First-principles data

* monoclinic In3GaAl2Sb6 [#8], ordering with Cm symmetry, 50% of pairs unlike: r²SCAN heat of formation -0.23 eV atom⁻¹
* hexagonal ZrPo [#194]: r2SCAN+rVV10 (remark: doubtful: it includes the strain energy of another functional's geometry) heat of formation -0.37 eV atom⁻¹
* Ca3Al3Si2TaO14 [P321]: HSE heat of formation -3.19 eV atom⁻¹
* orthorhombic LaPtGe2 [#63]: GGA-PBEsol heat of formation -0.98 eV atom⁻¹
* rhombohedral titanium diselenide [#166]: r2SCAN+rVV10 heat of formation -1.30 eV atom⁻¹
* rhombohedral MgCuSSe [#160]: SevenNet-0 (machine-learned potential) heat of formation -0.63 eV atom⁻¹
* triclinic ordered GaAlTe2.5Se0.5 [#1]: vdW-DF3-opt1 (remark: doubtful: it includes the strain energy of another functional's geometry) heat of formation -0.40 eV atom⁻¹
* Co6SnO8 [I4/mmm]: PBE+U heat of formation -1.28 eV atom⁻¹
* tetragonal Mo2CoPt2CuAl2 [#115]: r²SCAN (remark: doubtful: a missing or small moment may come from starting with too little spin, or none) heat of formation -0.15 eV atom⁻¹
* tetragonal Sc5CoGa4 [#123]: GGA-PBEsol heat of formation -0.60 eV atom⁻¹
* trigonal ordered WVS2.5Te1.5 [#156]: rev-vdW-DF2 heat of formation -0.66 eV atom⁻¹
* tetragonal Sr2RhFeSi2 [#115]: r²SCAN (remark: doubtful: it includes the strain energy of another functional's geometry) heat of formation -0.49 eV atom⁻¹